{"compound": "NaCl-type SnAs", "method": "r2SCAN+rVV10, quasi-harmonic to first order", "mean linear thermal expansion coefficient at 300 K from r2SCAN [ppm/K]": 17.0, "average linear thermal expansion coefficient from 300 to 1000 K calculated with r2SCAN [ppm/K]": 17.4, "average Grüneisen parameter at 300 K (r2SCAN)": 2.17}
{"compound": "ReO3-type CaZrF6", "method": "DFT-r2SCAN", "ΔE_f [eV/atom]": -4.11}
{"compound": "tetragonal Be1 Mg1 Te2", "space_group": "I-42d, No. 122", "method": "DFT-HSE06", "remark": "without LO-TO splitting", "highest optical phonon frequency at Γ [cm⁻¹]": 461}
{"compound": "CsPbBr3", "space_group": "Cmcm", "method": "r2SCAN+rVV10", "volumetric mass density [g/cm^3]": 5.17, "formation energy ΔE_cp relative to the most competing phases [meV per atom]": 10, "E_coh [eV/atom]": 3.15, "expt.": "CsPbBr3 (orthorhombic, Pnma): density 4.87 g/cm³ (300 K)"}
{"compound": "orthorhombic K2 O3 Pb1", "space_group": "Cmc21, No. 36", "method": "DD-RSH-CAM with spin-orbit coupling", "computed E_gap [eV]": 4.33}
{"compound": "cubic H2 Ta1", "space_group": "Fm-3m, No. 225", "method": "isotropic Eliashberg theory in PBEsol", "isotropic Migdal–Eliashberg critical temperature [K]": 4.6}
{"compound": "Heusler Fe2VAl", "method": "DFT-r2SCAN", "volumetric mass density [g/cm^3]": 6.96, "formation energy ΔE_cp relative to the most competing phases [meV per atom]": -49, "E_coh [eV/atom]": 4.66}
{"compound": "ZnSnF6", "space_group": "Fm-3m", "method": "DFT-PBEsol", "ΔE_f [eV/atom]": -2.40}